Simulation summary

DFT-HSE06 predicts that a Mo substitutional on Ga in Ga1 N1 (charge +2, spin 1/2, about Cs symmetry, nucleus: Ga with 4 N at 1.93 to 2.03 Å, 3.26 Å from the atom with the most spin, mean of 2 alike) (remark: the isotropic part lacks core polarization) has a smallest-magnitude principal value of the ⁶⁹Ga hyperfine tensor of 48.5 MHz, a middle principal value of A(⁶⁹Ga) by magnitude of 49.2 MHz and a largest-magnitude principal value of the ⁶⁹Ga hyperfine tensor of 62.9 MHz.
RPBE//r²SCAN+rVV10 predicts that the etch step (*Si)2SiBr2 → the surface without it + SiBr2(g) (SiBr2 leaving; once the site has reacted with 1 HBr) on hydrogen-terminated silicon (111) with one Si-H bond per top-layer atom (in-plane cell area of 1.15 nm²) (remark: r2SCAN+rVV10 missed its lab check on barriers; the saddle may be that of another motion) has a forward barrier height ΔE‡ of 1.77 eV, a reverse barrier from the adsorbed products of 0.09 eV and a maximum energy increase from any state to any later state along the reaction path, counting desorption of 1.77 eV.
DFT-r2SCAN predicts that an Al–Ga defect pair (Al_Mg–Ga_Mg) in Mg1 O1 (charge 0, atom: Al with 6 O at 1.93 to 2.00 Å, part of the defect) has a ground-state q_Bader(Al) of 2.51 e.
optB88-vdW//rev-vdW-DF2 predicts that AlH2Cl adsorbed on the Al/Ru termination of RuAl(110) (remark: the same calculation in rev-vdW-DF2 missed its lab check) has an adsorption energy E_ads (negative = bound) of -3.66 eV and a formation energy with Al(s), HCl(g) and H2(g) as reference states of -4.05 eV.
ωB97X-D3(BJ) predicts that the Sn(CH3)3(OH)···H2O precursor complex on the gas-phase protolysis pathway to Sn(CH3)2(OH)2 + CH4 (spin singlet) has a H–C distance (bond formed in the reaction) of 3.35 Å and a MBO of the H–C bond that forms in the reaction of 0.00.
r²SCAN with a full core hole gives an O atom (of a hydroxyl; neighbours Ga at 1.86 Å (which has 5 O), In at 2.24 Å (6 O); H at 0.996 Å; 1.0 Å from the defect) at interstitial H (charge +1; as a hydroxyl; nearest metals Ga at 2.4 Å, In at 2.6 Å, In at 2.8 Å, In at 2.9 Å and Zn at 3.2 Å) in amorphous In-Ga-Zn-O (In:Ga:Zn = 10:1:1) (broadened by 1 eV, energy scale aligned to the experimental peak of ZnO) (remark: not checked against measurements; a learned potential made the glass; includes a lasting rearrangement of the glass) an O K-edge absorption cross section at the 1st of 3 peaks of 0.97 Mb, a maximum cross-section σ_max of O K-edge absorption peak 2 of 3 of 1.67 Mb and a maximum cross-section of the 3rd of 3 peaks in the O K-edge absorption spectrum of 0.34 Mb.
DFT-HSE06 predicts that Hf on Al's site next to interstitial O in alpha-Al2O3 in R-3c (charge 0, spin 1/2, about C1 symmetry, nucleus: Hf with 7 O at 2.00 to 2.21 Å, part of the defect, 3.8 Å from the atom with the most spin) (remark: this charge is never the stable one) has a spin-up minus spin-down electron count in the atom's Voronoi cell of 0.017 electrons, an integrated s spin density inside the atomic PAW sphere of 0.001 electrons, a PAW-sphere p spin population of the atom of 0.002 electrons and an atomic d spin population ρ_d (PAW sphere) of 0.017 electrons.
DFT-r2SCAN predicts that dissolved Fe in Ni3Si in Pm-3m (rich limits set by the pure elements or spontaneous vacancies, ignoring other compounds) (remark: not checked against measurements) has a Q_int (equilibrium, Ni-rich, from the most stable site) of 4.85 eV and a Q_int (equilibrium, Si-rich, from the most stable site) of 4.79 eV.
HSE06 on r²SCAN geometries predicts that an O atom (bonded to 2 In and 2 Ga at 1.90 to 2.22 Å) in amorphous In-Ga mixed oxide with a molar In-to-Ga ratio of 2:1 (defect-free quenched configuration #4) (remark: such values missed their lab check; a learned potential made the glass) has a C_Q (e²qQ/h) of ¹⁷O of 1.46 MHz.
r²SCAN+rVV10 predicts that neodymium-doped ZrO2, monoclinic P21/c polymorph, 6.25% cation-site substitution, 1.56% of O sites vacant as compensation (Zr30Nd2O63 SQS supercell, one configuration, matched to the polar phase's (111) plane at +2% biaxial strain, own lowest-energy orientation) has a Nd effective coordination number of 6.2, a mean bond length of neodymium atoms of 2.332 Å, a Zr effective coordination number of 6.6, a mean bond length of zirconium atoms of 2.140 Å, an O effective coordination number of 3.3 and a mean bond length of oxygen atoms of 2.143 Å.
DFT-r2SCAN predicts that a Zn atom (bonded to 4 O; 2.96 Å from the defect) at interstitial H (charge +1; as a hydroxyl; nearest metals Zn at 2.3 Å, Zn at 2.5 Å, Zn at 2.5 Å, Zn at 2.6 Å and Zn at 2.7 Å) in amorphous Ga-Zn mixed oxide with a molar Ga-to-Zn ratio of 1:5 (remark: such values missed their lab check; a learned potential made the glass) has a C_Q(⁶⁷Zn) of 12.4 MHz and an asymmetry η_Q of the quadrupole coupling tensor of 0.72.
r²SCAN+rVV10//rev-vdW-DF2 gives the surface reaction SiCl3I_ads → SiCl2I_ads + Cl_ads on NiSi(010) terminated by both Ni and Si atoms (axis convention b < a < c) (remark: the same calculation in rev-vdW-DF2 missed its lab check; only an estimate, as no saddle converged) a forward barrier E_a,fwd, referenced to the adsorbed reactant of 0.19 eV and a transition-state level on the energy profile, with the gas-phase reactant as zero of -0.49 eV.
B3LYP-D4/C-PCM predicts that the intermediate in the aqueous oxidation of the Si-Si bond of Si(OH)3-Si(SiH3)2GeH3 (a cluster model of SiGe) by HO2⁻ (3 further explicit waters, etchant at 1 mol/L, multistep oxidation; at this point: adduct) has a Si-Si bond distance (bond to the leaving group) of 2.384 Å.
optB88-vdW//rev-vdW-DF2 gives the reaction Al(CH3CH(CH2)CH3)(Cp)* → Al(Cp)* + CH3CH(CH2)CH3* on Al-terminated D023-ZrAl3(110) (remark: this method puts whole depositions too far uphill) an energy change of the surface reaction, each species adsorbed on its own of -0.06 eV.
HSE06 on r²SCAN geometries predicts that an In atom (neighbours O at 2.03, 2.13, 2.19 and 2.22 Å; H at 1.84 Å; nearest metal Zn at 3.12 Å; 1.84 Å from the defect) at an O vacancy holding one H (charge 0; as H on metal; the missing O was bonded to 2 In and 1 Zn; nearest metals Zn at 1.8 Å, In at 2.2 Å, In at 2.3 Å, Zn at 2.9 Å and Ga at 3.5 Å) in amorphous In-Ga-Zn-O (In:Ga:Zn = 2:1:2) (remark: not checked against measurements; a learned potential made the glass; it may ionize in a larger cell; this method's Ga and In couplings were 30 to 70% too small in two measured radicals; the isotropic part lacks core polarization; this form is never the stable one in HSE06) has an isotropic hyperfine constant A_iso of ¹¹⁵In of 774 MHz, a principal ¹¹⁵In hyperfine coupling constant of least magnitude of 750 MHz, a ¹¹⁵In hyperfine coupling tensor principal component (intermediate in magnitude) of 751 MHz and a ¹¹⁵In hyperfine interaction along the principal axis of strongest coupling of 821 MHz.
optB86b-vdW on r²SCAN geometries gives Zr diffusion via vacancies in Al1 Ni1 in No. 221 (initial configuration Zr on Ni site plus V(Ni), ground-state pair has Zr shifted to the Al site) (remark: not checked against measurements; the host rearranges differently round the pair and the lone vacancy) an impurity–vacancy binding energy (positive if attractive) of 0.25 eV.
LDA on r²SCAN+rVV10 geometries gives a zero-bias junction of FE HfO2(001) (Pca2_1) with N-terminated ZrN(111) on both sides (8-cation-layer film, NaCl-type ZrN coherently strained to it, single domain, atomically abrupt interfaces, cubic fluorite as the polarization reference) (remark: the same calculation in HSE06 missed its lab check; the electrode is strained by up to 6.9%; an electrode reconstructed) a p-type Schottky barrier with polarisation pointing towards the interface of 0.80 eV.
PBEsol on r²SCAN geometries predicts that a Nb substitutional on Ti in N1 Ti2 in No. 136 (remark: not checked against measurements) has a heat of solution of niobium (references: bulk Nb and bulk Ti) of 0.68 eV.
ωB97X-D3(BJ) predicts that the insertion channel of the gas-phase GeH2 + RhCl3 reaction leading to Rh(GeH2Cl)Cl2 (remark: a ground state's spin is unsure) has a r(Rh–Cl) of the reacting bond in the first reactant of 2.16 Å, a first-reactant Mayer bond order for the Rh–Cl bond that undergoes reaction of 1.09 and a first reactant's Hirshfeld charge on rhodium of 0.47 e.
G0W0@ωB97X-D3(BJ)//ωB97X-D3(BJ) gives gaseous Ir(allyl)2 (name: bis(allyl)iridium) (remark: not checked against measurements) an IE of occupied level 19, numbered from the top with degenerate levels merged of 24.9 eV and an IE of occupied level 20, numbered from the top with degenerate levels merged of 25.5 eV.
transition-state theory with Eckart tunneling on r²SCAN-D4//ωB97X-D3(BJ) predicts that the bimolecular gas-phase exchange SiHCl(CH3)2 + Al(CH3)3 → SiH(CH3)3 + Al(CH3)2Cl (remark: not checked against measurements) has a log10 of the high-pressure-limit rate constant (cm³ molecule⁻¹ s⁻¹) at 100 °C of -25.9, a log10 of the high-pressure-limit rate constant (cm³ molecule⁻¹ s⁻¹) at 200 °C of -23.6, a log10 of the high-pressure-limit rate constant (cm³ molecule⁻¹ s⁻¹) at 300 °C of -22.1 and a log10 of the high-pressure-limit rate constant (cm³ molecule⁻¹ s⁻¹) at 400 °C of -21.0.
PBEsol on HSE06 geometries gives a Sr–Li defect pair (Sr_Hf–Li_i) in monoclinic HfO2 (charge 0, spin 1/2, about C1 symmetry, nucleus: Hf with 7 O at 2.02 to 2.21 Å, 2.2 Å from the atom with the most spin) (remark: this charge is never the stable one; the isotropic part lacks core polarization) an isotropic hyperfine coupling constant of ¹⁷⁷Hf of -8.63 MHz and a dipolar ¹⁷⁷Hf hyperfine coupling constant T (A∥ = a_iso + 2T) of -0.24 MHz.
G0W0@ωB97X-D3(BJ)//ωB97X-D3(BJ) predicts that gaseous AuCl(C2H4) (name: chloro(ethylene)gold) (remark: not checked against measurements) has an IE of occupied level 13, numbered from the top with degenerate levels merged of 21.1 eV, an IE of occupied level 14, numbered from the top with degenerate levels merged of 23.4 eV and an IE of occupied level 15, numbered from the top with degenerate levels merged of 26.2 eV.
rev-vdW-DF2 gives CHC adsorbed on Ir(100) (A = 1.19 nm²) (remark: the surface itself rearranges; a forced packing, past saturation) a mean reaction energy per adsorbate for forming the adlayer from CH4(g) and H2(g), at 10.1 nm⁻² of 2.97 eV.
PBEsol ΔSCF on r²SCAN+rVV10 geometries predicts that a Cl atom (bonded to Si, and to Si of the surface; Cl-Si 2.48 Å, Cl-surface Si 2.08 Å) of intact adsorbed Si2Cl6 on clean (0001) surface of β-Si3N4 (adsorbed at an areal density of 0.67/nm²) (remark: not checked against measurements; the surface is metastable, as it has a lower form; partly dissociated, with a bond stretched by over 18%; at best metastable, as a reacted form is lower) has an E_B(Cl 2p3/2) − E_B(Cl 2p3/2, Cl bonded to Si in Si2Cl6 gas) of -0.94 eV.
DFT-r2SCAN predicts that Ba-doped polar orthorhombic Hf0.5Zr0.5O2 (Pca2₁) with Ba on 3.12% of cation sites and charge-compensating vacancies on 1.56% of O sites (Zr16Hf15BaO63 SQS supercell, one configuration, matched to the polar phase's (111) plane at -3% biaxial strain, own lowest-energy orientation) (remark: not checked against measurements) has a smallest pseudocubic lattice constant of 5.005 Å, a second-longest pseudocubic lattice parameter of 5.054 Å and a longest pseudocubic lattice constant of 5.216 Å.
DFT-PBEsol gives the band of the O-H stretch of weakly hydrogen-bonded OH bonded to Si (one mode per cell) at the reacting site before the step O-SiMe3* + MgCp2 → O-Mg(C5H5)* + Si(C5H5)Me3 (earlier: SiMe3(NMe2) binds at O-H and loses NMe2 as HNMe2) on alpha-cristobalite SiO2 (101) surface carrying 4.9 × 10¹⁴ single silanols/cm² (simulation cell of 1.6 nm²) (remark: not checked against measurements) an integrated IR absorption intensity per cell, polarised along the surface normal of 0.6 km/mol.
binary-encounter-Bethe (BEB) theory on G0W0 levels//ωB97X-D3(BJ) gives gaseous GeMe3(SiH3) (name: trimethyl(silyl)germane) (remark: not checked against measurements) an electron energy at the peak of the ionisation cross section of 64 eV.
r²SCAN+rVV10 predicts that the reaction Si-C + HCl → Si-Cl + H-C of one molecule with one Si-C bond in amorphous Si40C44H60 (SiC:H, [H] = 42 at.%) (at one 1.89 Å bond picked for a low product, with the attacked Si bonded to 4 C, and the leaving C to 1 H and 3 Si at angles of 84°, 113° and 116° to the bond, before the molecule comes) (remark: the glass is a bond-switching model) has a Bader charge on Si at the site of attack of 2.78 e and an AIM charge on the departing carbon atom of -2.03 e.
PBEsol on HSE06 geometries predicts that a C–Ca defect pair (C_N–Ca_Al) in Al1 N1 (charge +1, spin 1/2, about Cs symmetry, nucleus: N with 4 Al at 1.85 to 1.90 Å, 2.82 Å from the atom with the most spin, mean of 2 alike) (remark: this charge is never the stable one) has an a_iso(¹⁴N) of 1.60 MHz, a dipolar hyperfine coupling T of ¹⁴N (A∥ = A_iso + 2T) of 3.65 MHz, a ¹⁴N quadrupole coupling constant e²qQ/h of 0.13 MHz and a spin-up minus spin-down electron count in the atom's Voronoi cell of 0.068 electrons.
DFT-r2SCAN gives an Ag–Al defect pair (Ag_Zn–Al_Zn) in sphalerite (ZnS) (net charge 0 e) a q_Bader(S) for one atom 1.4 Å from the defect center of -1.17 e, an average partial charge from Bader analysis of 2 sulfur atoms 3.0 Å away from the defect center of -1.17 e, an average partial charge from Bader analysis of 2 sulfur atoms 3.1 Å away from the defect center of -0.91 e, an average partial charge from Bader analysis of 4 zinc atoms 3.3 Å away from the defect center of 0.94 e, a q_Bader(S) for one atom 4.0 Å from the defect center of -1.17 e and a q_Bader(S) for one atom 4.2 Å from the defect center of -0.91 e.
DFT-HSE06 predicts that a La substitutional on Nb in B-Nb2O5 in No. 15 has a nearest-neighbor La-O distance (charge state +2) of 2.29 Å, a La displacement from the ideal lattice site, charge state +2 of 0.40 Å, a nearest-neighbor La-O distance (charge state +1) of 2.25 Å, a La displacement from the ideal lattice site, charge state +1 of 0.35 Å, a nearest-neighbor La-O distance (charge state 0) of 2.27 Å and a La displacement from the ideal lattice site, charge state 0 of 0.41 Å.